Calculated properties

ωB97X-V predicts that the TS for the homogeneous vapor-phase exchange of ligands that converts MoF6 and AlI3 into MoF5I and AlFI2 (singlet channel, step 2 out of 2) has a Mo-F distance (bond that the reaction breaks) of 3.38 Å, a Mo-F Mayer bond order (bond that the reaction breaks) of 0.04, a Al-I distance (bond that the reaction breaks) of 2.85 Å, a Al-I Mayer bond order (bond that the reaction breaks) of 0.39, a Mo-I distance (bond that the reaction forms) of 2.78 Å and a Mo-I Mayer bond order (bond that the reaction forms) of 1.02.
ωB97X-D3(BJ) predicts that the ligand-exchange reaction MoF6 + Al(N(CH3)2)3 → Mo(N(CH3)2)F5 + Al(N(CH3)2)2F in the gas phase has a Mo-F distance (reacting bond in the first reactant) of 1.82 Å, a Mo-F Mayer bond order (reacting bond in the first reactant) of 0.97, a Hirshfeld charge on the Mo in the first reactant of 1.15 e, a Al-N distance (reacting bond in the second reactant) of 1.78 Å, a Al-N Mayer bond order (reacting bond in the second reactant) of 1.11 and a Hirshfeld charge on the Al in the second reactant of 0.58 e.
ωB97X-D3(BJ) gives the product complex of the gas-phase ligand exchange MoF6 + AlI3 → MoF5I + AlFI2 (singlet) a Mo-F distance (bond that the reaction breaks) of 2.19 Å, a Mo-F Mayer bond order (bond that the reaction breaks) of 0.38, a Al-I distance (bond that the reaction breaks) of 3.70 Å, a Al-I Mayer bond order (bond that the reaction breaks) of 0.00, a Mo-I distance (bond that the reaction forms) of 2.56 Å and a Mo-I Mayer bond order (bond that the reaction forms) of 1.56.
ωB97X-D3(BJ) gives the transition state for MoOF4 + cyclo[NHSiH2NHSiH2] → MoO(NHSiH2NHSiH2F)F3 in the gas phase (singlet path; second reactant: a molecular model of a silazane ring of two Si; surface modeled: silicon nitride) a Mo-F distance (breaking bond) of 2.02 Å, a Mo-F Mayer bond order (breaking bond) of 0.59, a Si-N distance (breaking bond) of 1.84 Å, a Si-N Mayer bond order (breaking bond) of 0.81, a Mo-N distance (forming bond) of 2.17 Å and a Mo-N Mayer bond order (forming bond) of 0.59.
ωB97X-D3(BJ) gives gaseous MoF4⁺ (doublet, cation of: molybdenum tetrafluoride) a Mo-F distance (center to ligand) of 1.769 Å, a smallest F-Mo-F angle of 104 degrees and a largest F-Mo-F angle of 120 degrees.
ωB97X-D3(BJ) predicts that the reactant-side complex (gas-phase ligand exchange, MoF5 + SiH2Cl2 → MoClF4 + SiH2ClF) (multiplicity = 2) has a Mo-F distance (bond that the reaction breaks) of 1.90 Å, a Mo-F Mayer bond order (bond that the reaction breaks) of 0.78, a Si-Cl distance (bond that the reaction breaks) of 2.11 Å, a Si-Cl Mayer bond order (bond that the reaction breaks) of 0.91, a Mo-Cl distance (bond that the reaction forms) of 2.65 Å and a Mo-Cl Mayer bond order (bond that the reaction forms) of 0.43.
ωB97X-D3(BJ) gives the exchange reaction MoOF4(g) + BH3(g) → MoH(O)F3(g) + BH2F(g) a Mo-F distance (reacting bond in the first reactant) of 1.84 Å, a Mo-F Mayer bond order (reacting bond in the first reactant) of 0.90, a Hirshfeld charge on the Mo in the first reactant of 1.13 e, a B-H distance (reacting bond in the second reactant) of 1.20 Å, a B-H Mayer bond order (reacting bond in the second reactant) of 0.98 and a Hirshfeld charge on the B in the second reactant of 0.18 e.
ωB97X-V gives the reactant complex of the gas-phase reaction MoOF4 + Si(O)(OSiH3)2 → MoO(OSiF(OSiH3)2)F3 (singlet; second reactant: a molecular model of a silanone, which is an Si=O; surface modeled: silica) a Mo-F distance (bond that the reaction breaks) of 2.11 Å, a Mo-F Mayer bond order (bond that the reaction breaks) of 0.38, a Mo-O distance (bond that the reaction forms) of 4.22 Å, a Mo-O Mayer bond order (bond that the reaction forms) of 0.00, a Si-F distance (bond that the reaction forms) of 1.76 Å and a Si-F Mayer bond order (bond that the reaction forms) of 0.66.